We ran PBEsol + spin-orbit coupling on Ca2Pt3Si (R-3m) and found that its root mean square electron velocity on the Fermi surface is 0.51 ×10⁶ m/s, its logarithmic moment ω_ln of the Eliashberg function is 15 meV, its Allen–Dynes root-mean-square phonon frequency ω_2 is 20 meV, its product λ⟨ω²⟩ of electron-phonon coupling strength and mean-square phonon energy is 170 meV², its phonon energy ħω where cumulative λ(ω) reaches λ/2 is 16 meV and its maximum phonon energy is 41 meV.
When Nb (Im-3m) is calculated with r2SCAN meta-GGA, the root mean square electron velocity on the Fermi surface is 0.65 ×10⁶ m/s, the logarithmic moment ω_ln of the Eliashberg function is 11 meV, the Allen–Dynes root-mean-square phonon frequency ω_2 is 15 meV, the product λ⟨ω²⟩ of electron-phonon coupling strength and mean-square phonon energy is 370 meV², the phonon energy ħω where cumulative λ(ω) reaches λ/2 is 15 meV and the maximum phonon energy is 27 meV.
We ran r2SCAN meta-GGA on TaW (Pm-3m) and found that its root mean square electron velocity on the Fermi surface is 0.72 ×10⁶ m/s, its logarithmic moment ω_ln of the Eliashberg function is 13 meV, its Allen–Dynes root-mean-square phonon frequency ω_2 is 17 meV, its product λ⟨ω²⟩ of electron-phonon coupling strength and mean-square phonon energy is 130 meV², its phonon energy ħω where cumulative λ(ω) reaches λ/2 is 17 meV and its maximum phonon energy is 25 meV.
We ran PBEsol + spin-orbit coupling on pyrite-type AuSb2 and found that its root mean square electron velocity on the Fermi surface is 0.73 ×10⁶ m/s, its logarithmic moment ω_ln of the Eliashberg function is 7.5 meV, its Allen–Dynes root-mean-square phonon frequency ω_2 is 10 meV, its product λ⟨ω²⟩ of electron-phonon coupling strength and mean-square phonon energy is 46 meV², its phonon energy ħω where cumulative λ(ω) reaches λ/2 is 6.6 meV and its maximum phonon energy is 20 meV.
When Y3RhZn2 (Cmmm) is calculated with r2SCAN meta-GGA, the root mean square electron velocity on the Fermi surface is 0.42 ×10⁶ m/s, the logarithmic moment ω_ln of the Eliashberg function is 12 meV, the Allen–Dynes root-mean-square phonon frequency ω_2 is 14 meV, the product λ⟨ω²⟩ of electron-phonon coupling strength and mean-square phonon energy is 75 meV², the phonon energy ħω where cumulative λ(ω) reaches λ/2 is 11 meV and the maximum phonon energy is 24 meV.
When HfCuGe2 (P4/nmm) is calculated with PBEsol + spin-orbit coupling, the root mean square electron velocity on the Fermi surface is 0.57 ×10⁶ m/s, the logarithmic moment ω_ln of the Eliashberg function is 17 meV, the Allen–Dynes root-mean-square phonon frequency ω_2 is 19 meV, the product λ⟨ω²⟩ of electron-phonon coupling strength and mean-square phonon energy is 150 meV², the phonon energy ħω where cumulative λ(ω) reaches λ/2 is 17 meV and the maximum phonon energy is 32 meV.
We ran PBEsol + spin-orbit coupling on Ba2Ga7Sn (P-4m2) and found that its root mean square electron velocity on the Fermi surface is 0.92 ×10⁶ m/s, its logarithmic moment ω_ln of the Eliashberg function is 11 meV, its Allen–Dynes root-mean-square phonon frequency ω_2 is 14 meV, its product λ⟨ω²⟩ of electron-phonon coupling strength and mean-square phonon energy is 78 meV², its phonon energy ħω where cumulative λ(ω) reaches λ/2 is 11 meV and its maximum phonon energy is 26 meV.
When PrPdCd (P-62m) is calculated with r2SCAN meta-GGA, the root mean square electron velocity on the Fermi surface is 0.39 ×10⁶ m/s, the logarithmic moment ω_ln of the Eliashberg function is 9.6 meV, the Allen–Dynes root-mean-square phonon frequency ω_2 is 11 meV, the product λ⟨ω²⟩ of electron-phonon coupling strength and mean-square phonon energy is 60 meV², the phonon energy ħω where cumulative λ(ω) reaches λ/2 is 10 meV and the maximum phonon energy is 20 meV.
When LaAuSb2 (P4/nmm) is calculated with PBEsol + spin-orbit coupling, the root mean square electron velocity on the Fermi surface is 0.60 ×10⁶ m/s, the logarithmic moment ω_ln of the Eliashberg function is 9.2 meV, the Allen–Dynes root-mean-square phonon frequency ω_2 is 12 meV, the product λ⟨ω²⟩ of electron-phonon coupling strength and mean-square phonon energy is 64 meV², the phonon energy ħω where cumulative λ(ω) reaches λ/2 is 11 meV and the maximum phonon energy is 20 meV.
When LaNiSi2 (Cmcm) is calculated with r2SCAN meta-GGA, the root mean square electron velocity on the Fermi surface is 0.54 ×10⁶ m/s, the logarithmic moment ω_ln of the Eliashberg function is 22 meV, the Allen–Dynes root-mean-square phonon frequency ω_2 is 26 meV, the product λ⟨ω²⟩ of electron-phonon coupling strength and mean-square phonon energy is 270 meV², the phonon energy ħω where cumulative λ(ω) reaches λ/2 is 24 meV and the maximum phonon energy is 45 meV.
When BaIrAl2 (Cmcm) is calculated with PBEsol + spin-orbit coupling, the root mean square electron velocity on the Fermi surface is 0.43 ×10⁶ m/s, the logarithmic moment ω_ln of the Eliashberg function is 13 meV, the Allen–Dynes root-mean-square phonon frequency ω_2 is 19 meV, the product λ⟨ω²⟩ of electron-phonon coupling strength and mean-square phonon energy is 160 meV², the phonon energy ħω where cumulative λ(ω) reaches λ/2 is 12 meV and the maximum phonon energy is 46 meV.
When ScNiZn (Cmcm) is calculated with r2SCAN meta-GGA, the root mean square electron velocity on the Fermi surface is 0.47 ×10⁶ m/s, the logarithmic moment ω_ln of the Eliashberg function is 18 meV, the Allen–Dynes root-mean-square phonon frequency ω_2 is 21 meV, the product λ⟨ω²⟩ of electron-phonon coupling strength and mean-square phonon energy is 150 meV², the phonon energy ħω where cumulative λ(ω) reaches λ/2 is 19 meV and the maximum phonon energy is 33 meV.
When BaCuAl2 (Cmcm) is calculated with r2SCAN meta-GGA, the root mean square electron velocity on the Fermi surface is 0.58 ×10⁶ m/s, the logarithmic moment ω_ln of the Eliashberg function is 15 meV, the Allen–Dynes root-mean-square phonon frequency ω_2 is 20 meV, the product λ⟨ω²⟩ of electron-phonon coupling strength and mean-square phonon energy is 170 meV², the phonon energy ħω where cumulative λ(ω) reaches λ/2 is 17 meV and the maximum phonon energy is 42 meV.
When CrB-type ThCo is calculated with r2SCAN meta-GGA, the root mean square electron velocity on the Fermi surface is 0.59 ×10⁶ m/s, the logarithmic moment ω_ln of the Eliashberg function is 9.6 meV, the Allen–Dynes root-mean-square phonon frequency ω_2 is 12 meV, the product λ⟨ω²⟩ of electron-phonon coupling strength and mean-square phonon energy is 66 meV², the phonon energy ħω where cumulative λ(ω) reaches λ/2 is 10 meV and the maximum phonon energy is 22 meV.
We ran r2SCAN meta-GGA on Hf3Si2 (P4/mbm) and found that its root mean square electron velocity on the Fermi surface is 0.36 ×10⁶ m/s, its logarithmic moment ω_ln of the Eliashberg function is 18 meV, its Allen–Dynes root-mean-square phonon frequency ω_2 is 24 meV, its product λ⟨ω²⟩ of electron-phonon coupling strength and mean-square phonon energy is 230 meV², its phonon energy ħω where cumulative λ(ω) reaches λ/2 is 16 meV and its maximum phonon energy is 52 meV.
We ran r2SCAN meta-GGA on Sr3Mg3In8 (Immm) and found that its root mean square electron velocity on the Fermi surface is 0.65 ×10⁶ m/s, its logarithmic moment ω_ln of the Eliashberg function is 9.6 meV, its Allen–Dynes root-mean-square phonon frequency ω_2 is 13 meV, its product λ⟨ω²⟩ of electron-phonon coupling strength and mean-square phonon energy is 61 meV², its phonon energy ħω where cumulative λ(ω) reaches λ/2 is 9.5 meV and its maximum phonon energy is 28 meV.
When SrAu2Si2 (I4/mmm) is calculated with PBEsol + spin-orbit coupling, the root mean square electron velocity on the Fermi surface is 0.84 ×10⁶ m/s, the logarithmic moment ω_ln of the Eliashberg function is 12 meV, the Allen–Dynes root-mean-square phonon frequency ω_2 is 20 meV, the product λ⟨ω²⟩ of electron-phonon coupling strength and mean-square phonon energy is 180 meV², the phonon energy ħω where cumulative λ(ω) reaches λ/2 is 8.1 meV and the maximum phonon energy is 49 meV.
We ran r2SCAN meta-GGA on CrB-type ThRu and found that its root mean square electron velocity on the Fermi surface is 0.52 ×10⁶ m/s, its logarithmic moment ω_ln of the Eliashberg function is 8.9 meV, its Allen–Dynes root-mean-square phonon frequency ω_2 is 11 meV, its product λ⟨ω²⟩ of electron-phonon coupling strength and mean-square phonon energy is 59 meV², its phonon energy ħω where cumulative λ(ω) reaches λ/2 is 10 meV and its maximum phonon energy is 21 meV.
When NiGe2 (Fm-3m) is calculated with r2SCAN meta-GGA, the root mean square electron velocity on the Fermi surface is 0.85 ×10⁶ m/s, the logarithmic moment ω_ln of the Eliashberg function is 14 meV, the Allen–Dynes root-mean-square phonon frequency ω_2 is 18 meV, the product λ⟨ω²⟩ of electron-phonon coupling strength and mean-square phonon energy is 120 meV², the phonon energy ħω where cumulative λ(ω) reaches λ/2 is 15 meV and the maximum phonon energy is 30 meV.
We ran DFT (PBEsol) on La2Ni3Si2 (P21/c) and found that its root mean square electron velocity on the Fermi surface is 0.19 ×10⁶ m/s, its logarithmic moment ω_ln of the Eliashberg function is 13 meV, its Allen–Dynes root-mean-square phonon frequency ω_2 is 18 meV, its product λ⟨ω²⟩ of electron-phonon coupling strength and mean-square phonon energy is 150 meV², its phonon energy ħω where cumulative λ(ω) reaches λ/2 is 12 meV and its maximum phonon energy is 50 meV.
We ran r2SCAN meta-GGA on Zr6AuIn (Pm-3) and found that its root mean square electron velocity on the Fermi surface is 0.31 ×10⁶ m/s, its logarithmic moment ω_ln of the Eliashberg function is 15 meV, its Allen–Dynes root-mean-square phonon frequency ω_2 is 16 meV, its product λ⟨ω²⟩ of electron-phonon coupling strength and mean-square phonon energy is 120 meV², its phonon energy ħω where cumulative λ(ω) reaches λ/2 is 15 meV and its maximum phonon energy is 30 meV.
We ran r2SCAN meta-GGA on BaAuZn2Ge (I4mm) and found that its root mean square electron velocity on the Fermi surface is 0.78 ×10⁶ m/s, its logarithmic moment ω_ln of the Eliashberg function is 8.8 meV, its Allen–Dynes root-mean-square phonon frequency ω_2 is 11 meV, its product λ⟨ω²⟩ of electron-phonon coupling strength and mean-square phonon energy is 59 meV², its phonon energy ħω where cumulative λ(ω) reaches λ/2 is 8.4 meV and its maximum phonon energy is 23 meV.
When trigonal BaSi2 (P-3m1) is calculated with r2SCAN meta-GGA, the root mean square electron velocity on the Fermi surface is 0.64 ×10⁶ m/s, the logarithmic moment ω_ln of the Eliashberg function is 21 meV, the Allen–Dynes root-mean-square phonon frequency ω_2 is 27 meV, the product λ⟨ω²⟩ of electron-phonon coupling strength and mean-square phonon energy is 250 meV², the phonon energy ħω where cumulative λ(ω) reaches λ/2 is 23 meV and the maximum phonon energy is 50 meV.
When Ti3P-type Nb3Si (P42/n) is calculated with DFT (PBEsol), the root mean square electron velocity on the Fermi surface is 0.22 ×10⁶ m/s, the logarithmic moment ω_ln of the Eliashberg function is 18 meV, the Allen–Dynes root-mean-square phonon frequency ω_2 is 21 meV, the product λ⟨ω²⟩ of electron-phonon coupling strength and mean-square phonon energy is 180 meV², the phonon energy ħω where cumulative λ(ω) reaches λ/2 is 18 meV and the maximum phonon energy is 52 meV.